## gaseous V(NtBu)Br3, name: tribromo(tert-butylimido)vanadium
ωB97M-V//ωB97X-D3(BJ) results
V 3d character of the added electron's orbital in the geometry-optimised anion: 75 %
Br 4p character of the added electron's orbital in the geometry-optimised anion: 20 %
RMS orbital radius of the additional electron in the relaxed negative ion: 1.4 angstrom